r2SCAN+rVV10 gives the (100) surface of orthorhombic calcium gallium nitride Ca7Ga3N2 in Cmmm a surface energy of 0.81 J/m².
DFT (r2SCAN) gives the (101) surface of tetragonal Ti-Nb-Al compound Ti4Nb3Al9 in P4/mmm a surface energy of 1.72 J/m².
r2SCAN+rVV10 gives the (100) surface of tetragonal ordered CdTe0.5Se0.5 in P-4m2 a surface energy of 0.41 J/m².
r2SCAN+rVV10 predicts that the (100) surface of monoclinic barium gallium arsenide BaGa2As2 in P21/c has a surface energy of 0.65 J/m².
DFT (r2SCAN) predicts that the (001) surface of orthorhombic hafnium copper oxide Hf3CuO in Cmcm has a surface energy of 1.92 J/m².
DFT (r2SCAN) predicts that the (111) surface of AuCu3-type ScIn3 in Pm-3m has a surface energy of 0.58 J/m².
DFT (r2SCAN) predicts that the (100) surface of tetragonal mercury zinc beryllium telluride HgZn16Be15Te32 in I-4m2 has a surface energy of 0.34 J/m².
DFT (r2SCAN) predicts that the (201) surface of HoPdSn in Pnma has a surface energy of 1.24 J/m².
DFT (r2SCAN) predicts that the (01-12) surface of trigonal Ni-Cu compound NiCu8 in P-3m1 has a surface energy of 1.73 J/m².
DFT (r2SCAN) predicts that the (130) surface of NdAg6Zn6 in Immm has a surface energy of 1.12 J/m².
DFT (r2SCAN) gives the (11-2) surface of monoclinic cobalt aluminum silicide Co3AlSi5 in C2/c (no spin) a surface energy of 1.66 J/m².
DFT (r2SCAN) gives the (11-1) surface of Zn2Ge2AsP3 in C2 a surface energy of 0.83 J/m².
r2SCAN+rVV10 predicts that the (0001) surface of trigonal Na-Li-Ba compound Na6LiBa2 in P-3m1 has a surface energy of 0.24 J/m².
r2SCAN+rVV10 gives the (100) surface of tetragonal aluminum tin telluride Al2SnTe in I-42d a surface energy of 0.68 J/m².
DFT (r2SCAN) gives the (110) surface of cubic Co-Nb-Ga compound Co2NbGa in Fm-3m a surface energy of 2.48 J/m².
r2SCAN+rVV10 gives the (211) surface of Zn2SnSiAs4 in I-4 a surface energy of 0.94 J/m².
DFT (r2SCAN) gives the (211) surface of tetragonal Ga16BeMg7Si8As32 in I-42m (remark: may be polar) a surface energy of 0.89 J/m².
DFT (r2SCAN) gives the (331) surface of cubic platinum germanide Pt7Ge in Fm-3m a surface energy of 1.57 J/m².
DFT (r2SCAN) predicts that the (110) surface of LaRuSi3 in I4mm has a surface energy of 1.36 J/m².
RPBE gives the (150) surface of orthorhombic La-Pd-In compound LaPdIn4 in Cmcm a surface energy of 0.60 J/m².
r2SCAN+rVV10 predicts that the (100) surface of orthorhombic thorium tantalum nitride ThTaN3 in Pnma has a surface energy of 1.76 J/m².
r2SCAN+rVV10 gives the (211) surface of chalcopyrite AgAlS2 in I-42d a surface energy of 0.81 J/m².
DFT (r2SCAN) predicts that the (20-23) surface of hexagonal Hf-Zr-Au-Ga compound HfZrAu2Ga2 in P-6m2 has a surface energy of 1.76 J/m².
r2SCAN+rVV10 predicts that the (001) surface of Ag2Al2SeS3 in C2 has a surface energy of 0.64 J/m².